BaSrRhH$_5$ [Imm2, no. 44] by AM05 (remark: doubtful: it includes the strain energy of another functional's geometry) → ΔH$_{mix}$ relative to Sr$_2$RhH$_5$ (I4mm) and Ba$_2$RhH$_5$ (I4mm) 9.743 meV/atom